{"compound": "monoclinic Ca3PuN4", "space_group": "#12", "method": "r2SCAN shifted to the HSE06 gap", "theoretical energy difference ΔE (absorption onset minus band gap) [eV]": 0.90, "direct absorption edge (α = 10 μm⁻¹) [eV]": 1.94, "direct absorption coefficient at 589 nm [per μm]": 3.4, "ideal solar cell efficiency for a 0.5 μm thick absorber with direct absorption only [%]": 10.9}
{"compound": "orthorhombic Ta3S2(010) on top of cubic Cu3NbS4(110)", "method": "r2SCAN+rVV10", "remark": "this method failed a lab check: work of separation", "work of separation W_sep [J/m²]": 0.47}
{"compound": "trigonal Na3InCl6", "space_group": "#163", "system": "mobile holes (h⁺)", "method": "HSE06+SOC", "remark": "The holes are so heavy that they may hop rather than move in bands, which the calculation assumes", "Seebeck coefficient at 300 K and a carrier concentration of 1e+18 cm⁻³ [μV/K]": 807, "Seebeck coefficient at 300 K and a carrier concentration of 1e+19 cm⁻³ [μV/K]": 608, "Seebeck coefficient at 300 K and a carrier concentration of 1e+20 cm⁻³ [μV/K]": 410, "Seebeck coefficient at 300 K and a carrier concentration of 1e+21 cm⁻³ [μV/K]": 213}
{"compound": "cubic ZnNi5Se8", "space_group": "#216", "method": "r2SCAN meta-GGA", "magnon stiffness constant D [meV Å²]": 1600, "exchange constant A [pJ/m]": 5.4}